DFT results

[PBEsol on r²SCAN+rVV10 geometries] substrate-free Hf0.5Zr0.5O2 film 2 cation layers thick, cut parallel to the (111) plane of the non-polar Pbcn crystal, clean slab, Hf and Zr on alternating planes, indexed to a 4.9 × 5.7 × 5.2 Å bulk cell (remark: not checked against measurements; it may have no barrier to the lower form; only metastable): surface energy (mean of both faces) = 1.27 J/m2, magnitude of the difference between its faces' vacuum levels = 0.20 eV
[r²SCAN+rVV10] substrate-free HfO2 film 3 cation layers thick, cut parallel to the (011) plane of the non-polar Pbcn crystal, Miller indices referred to a 4.9 × 5.7 × 5.2 Å cell, clean surface (remark: not checked against measurements; it may have no barrier to the lower form; only metastable): surface energy (mean of both faces) = 2.22 J/m2, energy relative to the bulk monoclinic (P21/c) phase = 1870.3 meV per cation, energy above the lowest structure found for this film = 318 meV per cation, magnitude of the difference between its faces' vacuum levels = 0.14 eV
[r²SCAN+rVV10] freestanding ZrO2 membrane with (010) faces and 6 cation layers, derived from the polar oIII polymorph (Pca2_1), polar axis along c, 2 NH3 adsorbed on each surface per 27 Å² cell (remark: not checked against measurements): surface energy (mean of both faces, relative to the crystal and free NH3 at 0 K) = 0.47 J/m2, energy relative to the bulk monoclinic (P21/c) phase and free NH3 at 0 K = 165.1 meV per cation